Calculated properties

DD-r²SCAN predicts that Sn on Y's site in cubic Y2O3 (Ia-3) (on the Y site with 6 O neighbours at a mean 2.28 Å, net spin 1 μB at charge -2 and 0 μB at charge -3) (remark: one charge is never the lowest (negative U); the host also self-traps holes; such values missed their lab check) has a PL FWHM (0 K, hole capture, initial charge -3) of 0.48 eV.